{"compound": "AuC2K", "space_group": "P4_2/mmc", "system": "(001) plane strained biaxially by +1.2%", "method": "WC", "atomic volume [Å3/atom]": 25.1}
{"compound": "Cu2NiCo", "space_group": "P4/mmm", "method": "HSE06", "theoretical electronic band gap [eV]": 0.00}